Formula	Symmetry	System	experimental value	Method	Result
TiW$_2$Mo$_4$Al	#160	R3m ordered phase, 75% dissimilar pairs	-	PET-OMat-S (machine-learned potential)	formation energy -0.07 eV per atom
β-SnS	#63	under biaxial strain of +2% in the (010) plane	unstrained SnS (orthorhombic, Pnma): electron mass 0.45 m_e (density-of-states)	DFT-r2SCAN	electron effective mass 0.24 electron masses
Zr$_3$Rh$_3$Al$_2$Ga	#38	-	-	MACE-MPA-0 (machine-learned potential)	formation energy -0.86 eV per atom
B$_6$PBi$_3$Sb$_2$	#156	under uniaxial strain of +0.8% in the [1$\bar{1}$00] direction	-	SevenNet-0 (machine-learned potential)	energy relative to the unstrained cell 0.376 meV/atom; uniaxial stress, positive in tension 0.801 GPa
LaGaH6	R-3m	-	-	DFT-HSE06	volume 9.4 Å³ per atom
ZrTi$_3$Ge$_2$	#42	uniaxial strain ∥ [100]: +2.4%, transverse dimensions constant	-	DFT (LDA)	density of states within about 0.2 eV of the Fermi level 0.697 states/eV per atom
Ga$_4$SnSb$_2$Te	#42	under biaxial strain of +0.8% in the (001) plane	-	DFT-HSE06	calculated smallest direct gap 0.272 eV; energy relative to the unstrained cell 1.251 meV/atom; mean in-plane stress, positive in tension 0.870 GPa
Mg$_4$ScSe$_5$	#139	-	-	PET-OMAD-S (machine-learned potential)	formation energy -1.34 eV per atom